First-principles data

When an isolated S⁰–As⁰ atom pair (lowest-energy state found, classical scattering from the repulsive branch, As incident on S at rest, as a function of laboratory energy) is calculated with scalar-relativistic r2SCAN (remark: not checked against measurements), the nuclear stopping cross-section εn at an incident energy of 334 eV is 495 eV Å², the nuclear stopping cross-section εn at an incident energy of 1001 eV is 857 eV Å², the nuclear stopping cross-section εn at an incident energy of 3337 eV is 1440 eV Å² and the nuclear stopping cross-section εn at an incident energy of 10011 eV is 2050 eV Å².

We ran scalar-relativistic r2SCAN on an isolated pair of neutral Mo and Te atoms (lowest electronic state found, classical scattering by the repulsive part of the potential, Mo striking Te at rest, by laboratory energy) (remark: not checked against measurements) and found that its nuclear stopping cross-section εn at an incident energy of 175 eV is 478 eV Å², its nuclear stopping cross-section εn at an incident energy of 526 eV is 900 eV Å², its nuclear stopping cross-section εn at an incident energy of 1752 eV is 1640 eV Å² and its nuclear stopping cross-section εn at an incident energy of 5256 eV is 2670 eV Å².

When an isolated Be⁰–Ag⁰ atom pair (lowest-energy state found, classical scattering from the repulsive branch, Ag incident on Be at rest, as a function of laboratory energy) is calculated with scalar-relativistic r2SCAN (remark: not checked against measurements), the nuclear stopping cross-section εn at an incident energy of 1297 eV is 419 eV Å², the nuclear stopping cross-section εn at an incident energy of 3891 eV is 699 eV Å², the nuclear stopping cross-section εn at an incident energy of 12969 eV is 1020 eV Å² and the nuclear stopping cross-section εn at an incident energy of 38907 eV is 1290 eV Å².

We ran scalar-relativistic r2SCAN on an isolated pair of neutral Li and Ir atoms (lowest electronic state found, classical scattering by the repulsive part of the potential, Ir striking Li at rest, by laboratory energy) (remark: not checked against measurements) and found that its nuclear stopping cross-section εn at an incident energy of 2870 eV is 395 eV Å², its nuclear stopping cross-section εn at an incident energy of 8609 eV is 660 eV Å², its nuclear stopping cross-section εn at an incident energy of 28697 eV is 1020 eV Å² and its nuclear stopping cross-section εn at an incident energy of 86091 eV is 1300 eV Å².

When an isolated N⁰–Os⁰ atom pair (lowest-energy state found, classical scattering from the repulsive branch, N incident on Os at rest, as a function of laboratory energy) is calculated with scalar-relativistic r2SCAN (remark: not checked against measurements), the nuclear stopping cross-section εn at an incident energy of 107 eV is 35.7 eV Å², the nuclear stopping cross-section εn at an incident energy of 322 eV is 68.3 eV Å², the nuclear stopping cross-section εn at an incident energy of 1074 eV is 119 eV Å² and the nuclear stopping cross-section εn at an incident energy of 3221 eV is 172 eV Å².

We ran scalar-relativistic r2SCAN on an isolated K⁰–Sn⁰ atom pair (lowest-energy state found, classical scattering from the repulsive branch, K incident on Sn at rest, as a function of laboratory energy) (remark: not checked against measurements) and found that its nuclear stopping cross-section εn at an incident energy of 133 eV is 232 eV Å², its nuclear stopping cross-section εn at an incident energy of 399 eV is 406 eV Å², its nuclear stopping cross-section εn at an incident energy of 1329 eV is 696 eV Å² and its nuclear stopping cross-section εn at an incident energy of 3988 eV is 1030 eV Å².

When an isolated Ga⁰–Cd⁰ atom pair (lowest-energy state found, classical scattering from the repulsive branch, Cd incident on Ga at rest, as a function of laboratory energy) is calculated with scalar-relativistic r2SCAN (remark: not checked against measurements), the nuclear stopping cross-section εn at an incident energy of 261 eV is 549 eV Å², the nuclear stopping cross-section εn at an incident energy of 784 eV is 1060 eV Å², the nuclear stopping cross-section εn at an incident energy of 2612 eV is 1910 eV Å² and the nuclear stopping cross-section εn at an incident energy of 7837 eV is 3040 eV Å².

We ran scalar-relativistic r2SCAN on an isolated Li⁰–Fe⁰ atom pair (lowest-energy state found, classical scattering from the repulsive branch, Li incident on Fe at rest, as a function of laboratory energy) (remark: not checked against measurements) and found that its nuclear stopping cross-section εn at an incident energy of 112 eV is 32.1 eV Å², its nuclear stopping cross-section εn at an incident energy of 337 eV is 48.4 eV Å², its nuclear stopping cross-section εn at an incident energy of 1124 eV is 65.9 eV Å² and its nuclear stopping cross-section εn at an incident energy of 3373 eV is 74.8 eV Å².

When an isolated Ga⁰–Ba⁰ atom pair (lowest-energy state found, classical scattering from the repulsive branch, Ba incident on Ga at rest, as a function of laboratory energy) is calculated with scalar-relativistic r2SCAN (remark: not checked against measurements), the nuclear stopping cross-section εn at an incident energy of 297 eV is 652 eV Å², the nuclear stopping cross-section εn at an incident energy of 891 eV is 1200 eV Å², the nuclear stopping cross-section εn at an incident energy of 2970 eV is 2220 eV Å² and the nuclear stopping cross-section εn at an incident energy of 8909 eV is 3500 eV Å².

We ran scalar-relativistic r2SCAN on an isolated S⁰–In⁰ atom pair (lowest-energy state found, classical scattering from the repulsive branch, S incident on In at rest, as a function of laboratory energy) (remark: not checked against measurements) and found that its nuclear stopping cross-section εn at an incident energy of 128 eV is 174 eV Å², its nuclear stopping cross-section εn at an incident energy of 384 eV is 318 eV Å² and its nuclear stopping cross-section εn at an incident energy of 1279 eV is 564 eV Å².

When an isolated He⁰–Mg⁰ atom pair (lowest-energy state found, classical scattering from the repulsive branch, He incident on Mg at rest, as a function of laboratory energy) is calculated with scalar-relativistic r2SCAN (remark: not checked against measurements), the nuclear stopping cross-section εn at an incident energy of 116 eV is 30.5 eV Å², the nuclear stopping cross-section εn at an incident energy of 349 eV is 34.5 eV Å², the nuclear stopping cross-section εn at an incident energy of 1165 eV is 34.6 eV Å² and the nuclear stopping cross-section εn at an incident energy of 3494 eV is 29.4 eV Å².

We ran scalar-relativistic r2SCAN on an isolated pair of neutral C and Lu atoms (lowest electronic state found, classical scattering by the repulsive part of the potential, Lu striking C at rest, by laboratory energy) (remark: not checked against measurements) and found that its nuclear stopping cross-section εn at an incident energy of 1557 eV is 473 eV Å², its nuclear stopping cross-section εn at an incident energy of 4670 eV is 864 eV Å², its nuclear stopping cross-section εn at an incident energy of 15567 eV is 1430 eV Å² and its nuclear stopping cross-section εn at an incident energy of 46702 eV is 2020 eV Å².

When an isolated pair of neutral Al and Os atoms (lowest electronic state found, classical scattering by the repulsive part of the potential, Os striking Al at rest, by laboratory energy) is calculated with scalar-relativistic r2SCAN (remark: not checked against measurements), the nuclear stopping cross-section εn at an incident energy of 805 eV is 671 eV Å², the nuclear stopping cross-section εn at an incident energy of 2415 eV is 1240 eV Å², the nuclear stopping cross-section εn at an incident energy of 8050 eV is 2150 eV Å² and the nuclear stopping cross-section εn at an incident energy of 24151 eV is 3270 eV Å².

When an isolated S⁰–Hf⁰ atom pair (lowest-energy state found, classical scattering from the repulsive branch, S incident on Hf at rest, as a function of laboratory energy) is calculated with scalar-relativistic r2SCAN (remark: not checked against measurements), the nuclear stopping cross-section εn at an incident energy of 118 eV is 122 eV Å², the nuclear stopping cross-section εn at an incident energy of 354 eV is 227 eV Å², the nuclear stopping cross-section εn at an incident energy of 1180 eV is 397 eV Å² and the nuclear stopping cross-section εn at an incident energy of 3539 eV is 614 eV Å².

When an isolated Ca⁰–Ge⁰ atom pair (lowest-energy state found, classical scattering from the repulsive branch, Ge incident on Ca at rest, as a function of laboratory energy) is calculated with scalar-relativistic r2SCAN (remark: not checked against measurements), the nuclear stopping cross-section εn at an incident energy of 281 eV is 488 eV Å², the nuclear stopping cross-section εn at an incident energy of 844 eV is 855 eV Å², the nuclear stopping cross-section εn at an incident energy of 2812 eV is 1410 eV Å² and the nuclear stopping cross-section εn at an incident energy of 8437 eV is 2110 eV Å².

We ran scalar-relativistic r2SCAN on an isolated pair of neutral Al and P atoms (lowest electronic state found, classical scattering by the repulsive part of the potential, P striking Al at rest, by laboratory energy) (remark: not checked against measurements) and found that its nuclear stopping cross-section εn at an incident energy of 215 eV is 291 eV Å², its nuclear stopping cross-section εn at an incident energy of 644 eV is 466 eV Å², its nuclear stopping cross-section εn at an incident energy of 2148 eV is 720 eV Å² and its nuclear stopping cross-section εn at an incident energy of 6444 eV is 855 eV Å².